DFT results

| Compound | Symmetry | System | Functional | Remark | Principal ²⁹Si hyperfine value (smallest in size) [MHz] | Principal ²⁹Si hyperfine value (middle in size) [MHz] | Principal ²⁹Si hyperfine value (largest in size) [MHz] |
|---|---|---|---|---|---|---|---|
| 3C-SiC | - | Sc_Si center, 3C polytype, charge 0, spin 1/2, about C3v symmetry, nucleus: Si with 4 C at 1.87 to 1.88 Å, 1.87 Å from the atom with the most spin, mean of 3 alike | DFT-HSE06 | the isotropic part lacks core polarization | 25.3 | 26.9 | 28.6 |
| diamond cubic Si | Fd-3m | S on Si's site next to Sb on Si's site, charge 0, spin 1/2, about C3v symmetry, nucleus: Si with 4 Si at 2.36 Å, 4.46 Å from the atom with the most spin, mean of 3 alike | DFT-HSE06 | the cell is far too small for this state; the isotropic part lacks core polarization | -13.8 | -13.9 | -14.0 |
| zircon-type ZrSiO4 | - | La_Zr-H_i associate, charge +1, spin 1/2, about C1 symmetry, nucleus: Si with 4 O at 1.61 to 1.67 Å, 2.99 Å from the atom with the most spin | DFT-HSE06 | this charge is never the stable one; the isotropic part lacks core polarization | 13.4 | 15.1 | 15.3 |
| β-Si3N4 | No. 176 | Al_Si-Si_N associate, charge +1, spin 1/2, on the N site with 3 Si at a mean 1.73 Å, about C1 symmetry, nucleus: Si with 1 N at 1.92 Å, 2 Si at 2.21 Å and 1 Al at 2.49 Å, part of the defect and with the most spin | DFT-HSE06 | this charge is never the stable one; the isotropic part lacks core polarization | -185 | -188 | -407 |
| zinc-blende SiGe | F-43m | interstitial Mn, an ordered alloy, charge 0, spin 3/2, about C3v symmetry, nucleus: Si with 4 Ge at 2.38 to 2.40 Å, 4.64 Å from the atom with the most spin, mean of 3 alike | DFT-HSE06 | the ground state is unsure; the isotropic part lacks core polarization | -2.96 | -3.22 | -4.31 |
| HfSiO4 | I41/amd | B on Si's site next to P on Si's site, charge +1, spin 1/2, about Cs symmetry, nucleus: Si with 4 O at 1.62 to 1.63 Å, 3.22 Å from the atom with the most spin | DFT-HSE06 | the isotropic part lacks core polarization | 0.09 | 1.11 | 1.25 |
| alpha-quartz SiO2 | P3221 | Hg on Si's site, charge +1, spin 3/2, about C1 symmetry, nucleus: Si with 4 O at 1.59 to 1.69 Å, 3.96 Å from the atom with the most spin | DFT-HSE06 | a lower, rearranged state exists; the ground state is unsure; the isotropic part lacks core polarization | 8.96 | 9.58 | 10.1 |